| Compound | Space group | Case | Method | Remark | net magnetization [μB per atom] | observed |
|---|---|---|---|---|---|---|
| Al5CoMn4 | P4/mmm, No. 123 | -0.5% equibiaxial strain in (001) | PBEsol | - | 0.89 | - |
| MnIrCoPb | F-43m | on the lattice of MnIrCoGe | HSE12s | - | 1.41 | - |
| Al2CoFe | P4/mmm, No. 123 | - | PBEsol | doubtful | 0.15 | - |
| MnCr6Al6 | Immm | on the lattice of MnCr6Ga6 | LDA | doubtful | 0.25 | - |
| Ni3In | P63/mmc | - | HSE06 | - | 0.43 | - |
| Pt7Mn | Cmmm, No. 65 | +1.5% equibiaxial strain in (001) | mBEEF | - | 0.59 | - |
| Fe4Co8Si3Ge | Pm-3m, No. 221 | - | r2SCAN-L | - | 1.45 | - |
| A-type Eu2O3 | - | - | PBEsol+SOC | - | 2.38 | - |
| Fe7Sn7F34 | C2/m | on the lattice of Fe7Pb7F34 | PBEsol0 | doubtful: the cell isn't fully relaxed | 0.71 | - |
| MnRuZn4 | Immm | - | optB88-vdW | not the ground state | 0.62 | - |
| CoIrY2 | P4/mmm, No. 123 | - | PBEsol | - | 0.11 | - |
| RePbF6 | R-3m, No. 166 | - | TM | - | 0.38 | - |
| ReMnSr2O6 | Fm-3m, No. 225 | at a pressure of 16 GPa | AM05+SOC | doubtful | 0.10 | ReMnSr2O6 (double perovskite, P21/c) at ambient pressure: saturation moment per atom = 0.28 μB (4.2 K, at 5 T) |
| Rh5NiCe2B2 | I4/mmm, No. 139 | - | optPBE-vdW | - | 0.10 | - |
| CrSiSe3 | R-3, No. 148 | - | r2SCAN+rVV10 | - | 0.60 | - |
| Pb2CrWO6 | Fm-3m | -0.8% uniaxial strain along [110] | PBEsol | - | 0.20 | - |
| C14H20CuF12N2O2 | P2/c, No. 13 | - | r2SCAN | - | 0.02 | - |
| Cu3As2O8 | P-1, No. 2 | - | r2SCAN+rVV10 | not the ground state | 0.23 | - |
| SnPu | Fm-3m, No. 225 | - | HSE06 | not the ground state | 2.97 | - |
| Sc2SmO4Cl | P4/mmm, No. 123 | - | r2SCAN | - | 0.62 | - |
| Fe2Co3PdNi2 | Cmmm | - | HISS | - | 1.76 | - |
| Co6MnTi | P4/mmm, No. 123 | - | BEEF-vdW | doubtful | 1.23 | - |
| Mn2CrIr2CuGa2 | P-4m2 | - | r2SCAN | - | 1.37 | - |
| Fe3CoNi8 | Cmmm | +1.5% biaxial strain in the (001) plane | LDA | - | 1.24 | - |
| CuNi2RuFe2 | C2, No. 5 | magnetic configuration: parallel | HSE06 | - | 1.48 | - |
| Pt5Eu | P6/mmm, No. 191 | - | PBEsol+SOC | - | 1.08 | - |
| CeAs5 | P21/m, No. 11 | at a pressure of 4.5 GPa | PBEsol | - | 0.03 | - |
| GaCo2Mn4Si | P-4m2, No. 115 | +2.4% biaxial (001) strain at constant perpendicular cell length | MS-PBEl | doubtful | 0.62 | - |
| MnCs2I6 | Fm-3m, No. 225 | - | r2SCAN | - | 0.34 | - |
| Sn6Ru5Mn | C2/m, No. 12 | - | r2SCAN | - | 0.52 | - |
| Ni2FeTe4 | C2/m, No. 12 | - | optB88-vdW | - | 0.10 | - |
| Ni4Pd3Pt | I4/mmm, No. 139 | -3% equibiaxial strain in (001) | PBEsol | - | 0.51 | - |